DFT results

DFT (PBEsol) predicts that SrMgSe2 (space group R-3m, No. 166) (under biaxial strain of +1.5% in the (0001) plane) has an E(ε) − E(0) of 3.207 meV per atom and a mean in-plane normal stress in the tension-positive convention of 1.399 GPa.